## barium titanate (BaTiO$_3$) (space group No. 20)
DFT-r2SCAN results
density of states effective mass for electrons: 0.87 m_0
conduction-band effective DOS at 300 K: 2.1e+19 per cm³
spacing of the two lowest CBs: 0.16 eV
hole mass: 2.6 m_0
m$_h$* (DOS): 2.3 m_0
effective density of states in the valence band at 300 K: 8.9e+19 per cm³